phenakite (beryllium orthosilicate) | r2SCAN | lattice thermal conductivity in its best direction at 300 K by the Boltzmann equation in r2SCAN 80.45 W/(m K)
hexagonal AgAlO2 (silver aluminium oxide) (P6_3/mmc) | r2SCAN | lattice thermal conductivity in its best direction at 300 K by the Boltzmann equation in r2SCAN 44.73 W/(m K) | rise in the lattice thermal conductivity in r2SCAN at 300 K with one isotope of each element 1.47 %
Zn3WN4 (Pmn21) | r2SCAN | lattice thermal conductivity in its best direction at 300 K by the Boltzmann equation in r2SCAN 41.21 W/(m K)
orthorhombic La2SnO5 (Pnma), temperature: 300 | r2SCAN | lattice thermal conductivity in its best direction at 300 K by the Boltzmann equation in r2SCAN 7.10 W/(m K) | mean lattice thermal conductivity with one isotope of each element at 300 K by the Boltzmann equation in r2SCAN 4.63 W/(m K) | share of the heat-carrying phonons' scattering that is by four-phonon collisions at 300 K by the Boltzmann equation in r2SCAN 10.1 % | free path beyond which half of the heat is carried at 300 K by the Boltzmann equation in r2SCAN 61.8 nm | lattice thermal conductivity along a at 300 K by the Boltzmann equation in r2SCAN 3.60 W/(m K) | lattice thermal conductivity along b at 300 K by the Boltzmann equation in r2SCAN 7.10 W/(m K)
triclinic Sr2La2MgTi3O12 (P1) | r2SCAN | lattice thermal conductivity in its best direction at 300 K by the Boltzmann equation in r2SCAN 2.64 W/(m K)
monoclinic yttrium oxytungstate | r2SCAN | lattice thermal conductivity in its best direction at 300 K by the Boltzmann equation in r2SCAN 5.70 W/(m K)
Lu2(CN2)3 (R-3c) | r2SCAN | lattice thermal conductivity in its best direction at 300 K by the Boltzmann equation in r2SCAN 4.65 W/(m K)
NaAl5Ti2O12 (Pbam) | r2SCAN | lattice thermal conductivity in its best direction at 300 K by the Boltzmann equation in r2SCAN 17.05 W/(m K)
clinoenstatite (MgSiO3) (P21/c) | r2SCAN | lattice thermal conductivity in its best direction at 300 K by the Boltzmann equation in r2SCAN 11.87 W/(m K)
rhombohedral CdZnSeS (R3m) | r2SCAN | lattice thermal conductivity in its best direction at 300 K by the Boltzmann equation in r2SCAN 5.76 W/(m K)
ilmenite NaSbO3 (R-3) | r2SCAN | lattice thermal conductivity in its best direction at 300 K by the Boltzmann equation in r2SCAN 11.99 W/(m K)
tetragonal Zn3BeTe4 (I-42m), temperature: 300 | r2SCAN+rVV10 | lattice thermal conductivity in its best direction at 300 K by the Boltzmann equation in r2SCAN 16.17 W/(m K) | mean lattice thermal conductivity with one isotope of each element at 300 K by the Boltzmann equation in r2SCAN 16.53 W/(m K) | share of the heat-carrying phonons' scattering that is by four-phonon collisions at 300 K by the Boltzmann equation in r2SCAN 14.2 % | free path beyond which half of the heat is carried at 300 K by the Boltzmann equation in r2SCAN 349.5 nm | lattice thermal conductivity along a at 300 K by the Boltzmann equation in r2SCAN 16.17 W/(m K) | lattice thermal conductivity along b at 300 K by the Boltzmann equation in r2SCAN 16.17 W/(m K)
orthorhombic SrTeO4 (strontium tellurate) (Pbcn) | r2SCAN | lattice thermal conductivity in its best direction at 300 K by the Boltzmann equation in r2SCAN 3.91 W/(m K) | share of the lattice thermal conductivity in r2SCAN at 300 K that is left in grains of 50 nm 63.7 %
YInS3 (P21/m) | r2SCAN | lattice thermal conductivity in its best direction at 300 K by the Boltzmann equation in r2SCAN 2.28 W/(m K)
La2AgP2O (C2/m) | r2SCAN | lattice thermal conductivity in its best direction at 300 K by the Boltzmann equation in r2SCAN 4.54 W/(m K)
cubic CuIn5S8 (F-43m) | r2SCAN | lattice thermal conductivity in its best direction at 300 K by the Boltzmann equation in r2SCAN 3.49 W/(m K)